Computed values

Formula, Space group, Case, Method, Remark, Result
Ge3Si, P2_1/m, "point defect P_{Ge} (site 1 of 3), substituted fraction x = 1/48", HSE, -, computed largest energy gap near the Fermi level 0.434 eV; computed occupied-unoccupied gap 0.000 eV
Au5KCs4, P4/mmm, -, GGA-PBEsol, -, lowest Γ-point phonon frequency excluding acoustic modes (imaginary reported as negative) 18.37 cm^-1
ZnCd3S2Te2, Pmm2, "point defect Te_{Cd}^0 (next to 4 S), 32-atom supercell, referenced to the pure elements", r²SCAN, -, defect formation enthalpy ΔH_f 3.5 eV
CdPb2Te3, P-3m1, -, r²SCAN, -, unit-cell edge length a 4.514 angstrom; cell parameter along the c axis 11.05 angstrom
Cd3S2Te, Cm, "point defect Va_{S}^0 (site 1 of 4), 36-atom supercell, referenced to the pure elements", r²SCAN, -, defect formation enthalpy ΔH_f 3.1 eV
RhSn2, Fm-3m, "(110) surface, 11.2 Å film", GGA-PBEsol, -, electron work function 4.5 eV
TlCO2H, Pnna, "(001) surface, 8.7 Å film", HISS+SOC, -, ionization potential 7.5 eV
Co2Ge (dicobalt germanide), Pnma, "(100) facet, thickness t = 9.9 Å", GGA-PBEsol, -, surface energy 2.0 J m⁻²
Bi2Sb4Se3Te6, Cm, "2D form, 2 monolayers", HSE12s, doubtful, CBM depth below vacuum 4.5 eV
Ge2As2Te5, P-3m1, "W substituting for As, 1 in 8", r²SCAN, -, net spin magnetization integrated over the cell 3 μ_B; largest on-site spin moment 2.136 μ_B
La4Ba2As3N2, I4/mmm, "(101) facet, thickness t = 4.8 Å", GGA-PBEsol, -, surface energy 0.6 J m⁻²
Mg3Ge2, P4_32_12, "(101) facet, thickness t = 9.9 Å", GGA-PBEsol, -, electron work function 3.9 eV